Simulation summary

Task: estimate the DFT-PBEsol result for layered hexagonal (held flat) Al0.67Sc0.33N with Mg on 12.5% of the cation sites and compensating vacancies on 4.17% of the N sites (stress-free, one quasi-random Al26Sc16Mg6N46 cell) (remark: not checked against measurements).
Answer: energy relative to the wurtzite-type (B4) structure -9.9 meV per formula unit

Task: estimate the scalar-relativistic r2SCAN result for a two-atom system of uncharged Cr and Ge in free space (most stable electronic state found within the spin-unrestricted approach).
Answer: twice the total spin projection (2S_z) at 0.6 Å 0.00, twice the total spin projection (2S_z) at 0.7 Å 0.00, twice the total spin projection (2S_z) at 0.8 Å 0.00, twice the total spin projection (2S_z) at 0.9 Å 0.00, twice the total spin projection (2S_z) at 1 Å 0.00 and twice the total spin projection (2S_z) at 1.1 Å 2

Q: What does DD-PBE0 on HSE06 geometries give for a copper dopant on an aluminum site (CuAl) in corundum (alumina) (charge 0, spin 1, about C3 symmetry, nucleus: Al with 6 O at 1.86 to 1.97 Å, 2.79 Å from the atom with the most spin, mean of 3 alike) (remark: the isotropic part lacks core polarization)?
A: The ²⁷Al isotropic hyperfine coupling constant is -4.01 MHz and the axial part b of the aluminum-27 hyperfine interaction (A∥ = A_iso + 2b) is 0.63 MHz.

Q: What does LDA on r2SCAN+rVV10 geometries give for a substrate-free ZrO2 film with a thickness of 8 cation layers, cut parallel to the (010) plane of the polar Pca21 crystal (polar axis along c, 2 O per surface replaced by 2 F each, per 27 Å² cell) (remark: not checked against measurements)?
A: The γ_surf (mean of both faces, relative to the crystal and free HF and H2O at 0 K) is -1.1 J/m², the energy with respect to the bulk monoclinic (P21/c) phase and isolated HF and H2O molecules at 0 K is -197.6 meV per cation, the relative energy of the parent bulk polymorph, referenced to bulk monoclinic P21/c is 40.1 meV per cation, the oxygen-to-fluorine substitution energy of the bare film per O replaced by 2 F (reactant HF, byproduct H2O, negative if favorable) is -2.564 eV and the abs. face-to-face vacuum-level offset is 0.00 eV.

Task: estimate the r2SCAN-D4/SMD//B3LYP-D4 result for Si–Ge bond cleavage by aqueous HF2⁻ in Si(OSiH3)3-GeH3 (a cluster model of SiGe beneath its native oxide) (3 extra explicit H2O, [etchant] = 1 M, associative pathway) (remark: this method missed its lab check; the change with temperature is unreliable; B3LYP-D4 and ωB97M-V disagree, so the saddle may be misplaced; ωB97M-V's barriers for Ge and SiGe are far above those from measured etch rates).
Answer: base-10 logarithm of the per-bond Eyring rate in s⁻¹ at 80 °C and an etchant concentration of 1 mol L⁻¹ 2.9

Q: What does HSE06 on r2SCAN geometries give for a Zn atom (with a share of the trapped electrons; neighbours O at 1.95, 2.01 and 2.05 Å; nearest metal In at 2.64 Å; 5.38 Å from the defect) at interstitial H (charge -1; as a hydroxyl; nearest metals Ga at 2.5 Å, In at 2.8 Å, Zn at 3.1 Å, Ga at 3.2 Å and Zn at 5.4 Å) in a-InGaZnO4 (low density, 5.24 g/cc) (remark: such values missed their lab check; a learned potential made the glass; it may ionize in a larger cell; metals trap two of the electrons, and in HSE06 such forms are almost never as stable as charge +1; includes a lasting rearrangement of the glass)?
A: The ⁶⁷Zn quadrupolar coupling constant C_Q is 20.8 MHz and the electric-field-gradient (EFG) asymmetry η is 0.57.

Q: What does ωB97M-V//r2SCAN+rVV10 give for Hf(NMe2)4 adsorbed on Ge(100)-(2×1), with one OH and one H on each dimer, and every OH on the same side of the row (non-dissociative adsorption, θ = 0.78 nm⁻²) (remark: not checked against measurements; at best metastable, as a reacted form is lower in r2SCAN+rVV10)?
A: The adsorbate binding energy Eb (more negative = stronger binding) is -1.36 eV.

Q: What does PBE0-D3(BJ)/SMD//B3LYP-D4 give for aqueous-phase scission of the silicon–oxygen bond in Si(OH)3-OSi(OH)3 (a molecular model for SiO2) by the HF2⁻ ion (3 extra explicit H2O, [etchant] = 1 M, associative pathway) (remark: this method missed its lab check)?
A: The ΔGPC relative to isolated reactants (T = 25 °C) is -10.1 kJ/mol.

Task: estimate the LAK result for Na5Sn2 (R-3m) (r2SCAN structure).
Answer: ρλ along the a axis at constant λ 30.9 ×10⁻¹⁶ Ω m², (ρ₀λ)_c, constant mean free path 49.7 ×10⁻¹⁶ Ω m² and resistivity × mean free path (constant MFP, based on direction-averaged conductivity) 35.4 ×10⁻¹⁶ Ω m²

Q: What does r2SCAN+rVV10 give for m-phase Hf0.5Zr0.5O2 (P21/c), Nb dopant at 12.5% of cation sites, compensating cation vacancies at 3.12% of cation sites (zero pressure, one Zr14Hf13Nb4O64 SQS) (remark: not checked against measurements)?
A: The bulk modulus K (VRH) is 170 GPa and the GH is 92 GPa.

Task: estimate the DFT (LDA) result for Y,Si-codoped polar orthorhombic (Pca2_1) HfO2 with Y on 12.5% and Si on 6.25% of the cation sites and compensating vacancies on 3.12% of the O sites (σ = 0, Hf26Y4Si2O62 SQS (one configuration), lowest path found for P reversal of 32 f.u., no constraint on the path) (remark: not checked against measurements; the polar phase is strongly distorted).
Answer: energy barrier for polarization reversal 98.6 meV per formula unit

Q: What does r2SCAN+rVV10 give for one HF molecule in a-Si4O5N2 (at one cell's bottleneck, in a ring of 6 Si, 3 N and 3 O atoms, centred 2.16 Å from the nearest atom of the undisturbed glass, closest contact H to N 1.48 Å, at the transition state) (remark: a learned potential made the glass; for the intact gas, which may also react with the glass)?
A: The net AIM charge on the molecule is -0.10 e, the bond distance within the molecule is 0.992 angstrom, the max. glass-atom displacement is 0.41 angstrom and the energy cost of deforming the glass is 0.44 eV.

Task: estimate the r2SCAN+rVV10 result for zinc blende GaN with Si on 6.25% of the cation sites and compensating vacancies on 2.08% of the cation sites (stress-free, one quasi-random Ga44Si3N48 cell) (remark: not checked against measurements).
Answer: energy relative to the wurtzite-type (B4) structure 19.7 meV per formula unit

Q: What does transition-state theory on RPBE//r2SCAN+rVV10 give for the etch step (*O)3SiF + Cl(g) → (*O)2SiClF + *O• (Cl• breaking the Si-O back bond, from the Si side) on fluorine-covered α-cristobalite SiO2(101) at 4.9 F atoms/nm² (1.63 nm² surface cell) (remark: r2SCAN+rVV10 missed its lab check on barriers; a lower path may exist; semilocal DFT tends to lower or remove radicals' barriers; without the halogen atom's spin-orbit coupling)?
A: The base-10 logarithm of the reaction rate in s⁻¹ per unoccupied site, starting from the gaseous reactant at 1 Torr and 25 °C is -17.0, the base-10 logarithm of the reaction rate in s⁻¹ per unoccupied site, starting from the gaseous reactant at 1 Torr and 250 °C is -7.8 and the base-10 logarithm of the reaction rate in s⁻¹ per unoccupied site, starting from the gaseous reactant at 1 Torr and 600 °C is -2.8.

Q: What does DFT-r2SCAN give for a carbon dopant on a nitrogen site neighboring hydrogen in an interstitial position (C_N–H_i) in β-silicon nitride (charge 0, Cs symmetry, atom: the defect's H, with 1 C as neighbours)?
A: The on-site force constant along the stiffest axis (all other atoms fixed) is 29.6 eV/Å², the on-site IFC (intermediate axis, other atoms fixed) is 4.65 eV/Å², the on-site IFC (softest axis, other atoms fixed) is 3.36 eV/Å² and the harmonic ZPE(H) − ZPE(D) is 87 meV.

Task: estimate the rev-vdW-DF2 on r2SCAN+rVV10 geometries result for one lithium atom on free-standing monolayer 1H-MoS2 with one molybdenum vacancy (remark: not checked against measurements; a trap on the path costs more to leave; leaving the opening costs more).
Answer: through-sheet diffusion barrier from where the atom lands 0.01 eV

Q: What does DFT-r2SCAN give for a Zn atom (neighbours O at 1.94, 1.97 and 2.00 Å; nearest metal Zn at 2.95 Å; 1.91 Å from the defect) with the most spin in its sphere at an O vacancy (charge +1; the missing O was bonded to 4 Zn; nearest metals Zn at 1.8 Å, Zn at 1.9 Å, Zn at 2.0 Å, Zn at 3.0 Å and Zn at 3.3 Å) in amorphous In-Ga-Zn oxide (In:Ga:Zn = 1:1:4) (remark: not checked against measurements; a learned potential made the glass; it may ionize in a larger cell; the isotropic part lacks core polarization; this form is never the stable one in HSE06)?
A: The isotropic value of the ⁶⁷Zn hyperfine A tensor is 396 MHz, the ⁶⁷Zn hyperfine principal value (smallest in magnitude) is 388 MHz, the intermediate-magnitude principal value of the ⁶⁷Zn hyperfine tensor is 389 MHz and the ⁶⁷Zn hyperfine coupling Azz (largest-magnitude principal value) is 412 MHz.

Task: estimate the DLPNO-CCSD(T)/CBS//B3LYP-D4 plus ωB97M-V/SMD solvation result for aqueous Si–C hydrolysis by H2O in SiC or SiCO modeled as a Si(OH)3-CH2SiH3 cluster (no further explicit waters, etchant at 1 mol/L, an alternative to the lowest path found, dissociative path) (remark: this method missed its lab check).
Answer: ΔG‡ at 25 °C (maximum rise in G from the reactants or any prior minimum) 227.7 kJ/mol

Task: estimate the r2SCAN+rVV10 result for a single W adatom on Rh(111) (unreacted with the surface) (remark: this method missed its lab check; the slab's magnetism may be an artefact).
Answer: adatom adsorption energy vs. free atom, sign chosen so that positive means bound 6.37 eV

Q: What does ωB97X-D3(BJ) give for the transition structure for the gas-phase insertion reaction between SiF4 and SiH2 to give SiH2FSiF3 (reaction path with 2S+1 = 1)?
A: The imaginary frequency ν‡ (absolute value) is 154 1/cm and the Σq_Hirshfeld (atoms of reactant 1) is -0.10 e.

Q: What does RPBE//rev-vdW-DF2 give for *CH2C(CH)CH2 + *O → *CH2C(C)CH2 + *OH on Ru(10-11)?
A: The transition-state energy relative to the separately adsorbed reactants is 1.10 eV.

Task: estimate the DFT-r2SCAN result for N at a vacancy trap on the Os sublattice of cubic OsAl (Pm-3m) (N with 2 Al and 3 Os neighbors) (remark: rough, from a coarse k-mesh).
Answer: V_rel 4.7 Å3

Q: What does ωB97M-V//ωB97X-D3(BJ) give for the gas-phase negative-ion formation process SiCl + e⁻ → Cl⁻ + Si (remark: not checked against measurements)?
A: The 0 K thermochemical threshold energy is 0.88 eV.

Task: estimate the HSE06-D3(BJ)//r2SCAN+rVV10 result for tricarbonyl(trimethylenemethane)ruthenium adsorbed on a full inhibitor layer of ethanol (bound by EtOH + OH* → C2H5O* + H2O; 4.1 per nm²), less one molecule per cell, on amorphous TiO2 with 4.1 OH per nm² (1.46 nm² cell) (remark: not checked against measurements; one patch of a glass that a learned potential made).
Answer: energy of molecular adsorption, with negative values meaning bound -0.75 eV

Q: What does ωB97M-V without VV10//ωB97X-D3(BJ) give for gaseous ScO(OH) (name: hydroxooxoscandium)?
A: The electric dipole moment is 5.44 D.

Q: What does r2SCAN+rVV10 give for a substrate-free Hf0.5Zr0.5O2 film with a thickness of 2 cation layers, cut parallel to the (111) plane of the polar Pca21 crystal (polar c axis, alternating Hf and Zr planes, relaxed in-plane lattice parameters, as-cut areas used, clean surfaces labeled by the as-cut polarization) (remark: not checked against measurements; the film left that phase as it relaxed, and what it became depends on the search)?
A: The layer-averaged bond length for cation layer 1 (layer 1 at the positive polar face) is 2.144 angstrom and the layer-averaged bond length for cation layer 2 (layer 1 at the positive polar face) is 2.131 angstrom.

Q: What does HISS give for a threefold-coordinated Ge atom bonded to three Si atoms near the interface of strain-relaxed Si0.75Ge0.25(001) with SiO2 (0.6 Å into the Si0.75Ge0.25 from interface 2, Fermi level at the VBM of Si0.75Ge0.25, against H2 molecules) (remark: one site in one model; not checked against measurements)?
A: The formation energy relative to the H-passivated site (q = +1) is 1.10 eV, the formation energy relative to the H-passivated site (q = 0) is 0.96 eV and the formation energy relative to the H-passivated site (q = -1) is 1.98 eV.

Task: estimate the r2SCAN with HSE06 band edges result for a copper dopant on a silicon site (CuSi) in sinoite (disilicon dinitride oxide) (remark: such peaks were too low in GaN; this method missed its lab check on levels).
Answer: free-to-bound emission peak (radiative electron capture, initial q = -1) 2.82 eV

Q: What does ωB97M-V without VV10//ωB97X-D3(BJ) give for gaseous SeCl(SH) (name: chloro(sulfanyl)selenium) (remark: not checked against measurements)?
A: The mean static electronic polarisability is 9.81 Å3.

Q: What does optB88-vdW//rev-vdW-DF2 give for the bond-breaking step that turns adsorbed COOH into adsorbed CO2 plus hydrogen adatom on Al/Ir-terminated IrAl(110) (remark: the same calculation in rev-vdW-DF2 missed its lab check)?
A: The reaction barrier measured from the adsorbed reactant is 0.86 eV.

Q: What does PBE0-D3(BJ)//ωB97X-D3(BJ) give for the gas-phase dissociative ionization e⁻ + CH2SiMe3 → CH3Si(CH2)CH3 + CH3⁺ + 2 e⁻ (parent molecule: trimethylsilylmethyl radical) (remark: not checked against measurements)?
A: The 0 K thermochemical threshold energy is 12.35 eV.

Task: estimate the rev-vdW-DF2 result for Ru on Mo's site beside a vacancy of S in free-standing monolayer 2H-MoS2 (remark: not checked against measurements).
Answer: formation energy when neutral (from hcp Ru, bcc Mo and α-S) 4.23 eV